Calculated properties

With PBEsol on HSE06 geometries, we obtain for a missing N atom neighboring Si at the B position in h-BN [P6_3/mmc] (at the measured lattice, charge +1, spin 1/2, about C2 symmetry, nucleus: Si with 2 N at 1.71 Å, part of the defect, 2.21 Å from the atom with the most spin) (remark: the isotropic part lacks core polarization) an isotropic hyperfine constant a(²⁹Si) of 59.6 MHz and an A_dip(²⁹Si) (A∥ = A_iso + 2A_dip) of -22.4 MHz.
Calculations on the surface reaction Zn(C2H5)2_ads → Zn(C2H5)_ads + C2H5_ads on Ir(111) with a Cl precoverage of 6.8 × 10¹⁴ atoms/cm² (slab area 1.03 × 10⁻¹⁴ cm² per cell) with r²SCAN+rVV10//rev-vdW-DF2 (remark: the same calculation in rev-vdW-DF2 missed its lab check on clean surfaces' barriers; an adsorbed state may be short-lived; it may split as it lands; the saddle is mainly another motion than the bond's breaking; the top lies below the separated reactants or products) yield a transition-state energy relative to the adsorbed reactant of -0.03 eV.
With r²SCAN+rVV10, we obtain for one N atom on a free-standing h-BN monolayer with a single-hexagon pore (six atoms removed), each of the 6 pore-edge atoms saturated by one H (at the landing position) a highest harmonic vibrational frequency of the guest (sheet fixed) of 697 cm-1, a wavenumber of the guest's 2nd highest vibration in the harmonic approximation (sheet immobilised) of 510 cm-1 and a 3rd highest harmonic wavenumber of the guest with the sheet frozen of 315 cm-1.
With optB88-vdW//rev-vdW-DF2, we obtain for Al(N(CH3)2)3 adsorbed on Al-terminated RuAl(100) precovered with 5.0 Cl per nm² (slab area 1.61 × 10⁻¹⁴ cm² per cell) (remark: the same calculation in rev-vdW-DF2 missed its lab check on clean surfaces; it binds differently on the clean surface) a shift in adsorption energy vs. the clean surface (positive if weaker) of -0.58 eV.
Calculations on an In atom (bonded to 6 O at 2.11 to 2.29 Å) in amorphous In-Ga-O with In:Ga = 2:1 (quenched sample no. 6, free of defects) with LAK on r²SCAN geometries (remark: such values missed their lab check, which had only other elements; a learned potential made the glass) yield a QCC C_Q for In-115 of -203 MHz.
With HSE06-D3(BJ)//r²SCAN+rVV10, we obtain for the etch step (*O)SiF3 + CF2(g) → SiF3-CF2-*O (CF2 inserting into the Si-O back bond; once the site has reacted with 2 HF) on a-SiO2 surface at a coverage of 4.1 F nm⁻² (site Si initially bonded to F (1.56 Å), F (1.57 Å), F (1.57 Å) and O (1.60 Å), breaking the 1.60 Å bond, 1.45 nm² cell) (remark: r2SCAN+rVV10 missed its lab check on barriers; one patch of a glass that a learned potential made; one site of one small amorphous model; the surface is metastable, as it has a lower form) an activation barrier relative to the adsorbed reactants of 0.92 eV, a barrier height relative to the separated reactants of 0.69 eV, an activation energy of the reverse reaction of 1.10 eV and an overall activation energy (maximum energy increase from any state to any subsequent state) of 0.92 eV.
Calculations on an added Ni atom in a-La2Hf2O7 (averaged over the lowest-energy site in each cell) with HSE06 on r²SCAN geometries (remark: not checked against measurements; a learned potential made the glass; charge or spin leaves the guest in some cells) yield a (0/-1) acceptor level above the valence band of 4.34 eV.
Calculations on Au at the Si position in zincblende SiC (3C polytype, charge 0, spin 3/2, about Td symmetry, nucleus: C with 4 Si at 1.88 to 1.89 Å, 4.78 Å from the atom with the most spin, mean of 12 alike) with HSE06 yield an isotropic HFCC for ¹³C of 5.30 MHz, an axial component b of the carbon-13 hyperfine tensor (A∥ = a + 2b) of 1.31 MHz, a Voronoi spin population of the atom of 0.034 electrons, a l = 0 projected spin population in the atom's PAW sphere of 0.003 electrons and a l = 1 component of the spin population in the atom's PAW sphere of 0.020 electrons.
Calculations on Zn at the coincidence interface of Mo(110) with bcc Ta(110) (one solute atom per 0.63 nm², matched at 9:8 surface cells, rotated by 19.5°, Ta strained by 1.1% and 1.1%) with PBEsol (remark: the same calculation in r2SCAN missed its lab check; an idealized interface, with no sites tried inside the Ta; an atom of the conductor has entered the other material) yield a solute-induced change in the work of separation per solute atom in the Rice-Wang model, solute on the Mo side after fracture (negative = embrittling) of -1.56 eV.
With r²SCAN+rVV10, we obtain for AlN(0001), with NH2 on three in four of the top Al atoms and NH3 on the rest, after adsorbing 6.0 HCl per nm² (1.00 nm² cell) (remark: the polar slab has an unscreened field) a mean Bader charge per added hydrogen atom bonded to 1 N of 0.45 e and a mean bonded H-N interatomic distance, added H attached to 1 N of 1.030 Å.
Calculations on the reaction 1/2 N2(g) → N(surface) on initially bare CoSi2(111), ending in a Si-Co-Si trilayer, after adsorbing 8.2 N per nm² (1.10 nm² cell) with r²SCAN+rVV10 (remark: not checked against measurements; a rebuilt layer, which a real surface needn't reach) yield a mean reaction energy between zero coverage and this coverage of -1.14 eV and an interval-averaged reaction energy (coverage from 3.6/nm² to the current coverage) of -1.65 eV.
Calculations on α-Ga2O3 (R-3c) doped with Cl on 2.08% of the O sites (1.3×10²¹ cm⁻³) (host at its undoped r2SCAN lattice constants, with an ordered array of neutral impurities) with r2SCAN (remark: the same calculation in HSE06 missed its lab check) yield a spin-orbit correction to the optical effective mass m*_opt in a rigid-band model of the pristine host at equal electron density of 0.0 %.